Computed values

| Crystal | Space group | Functional | Enthalpy of formation [eV per atom] |
|---|---|---|---|
| Sr5Gd2Se4S4 | Cmmm | GGA-PBE | -2.05 |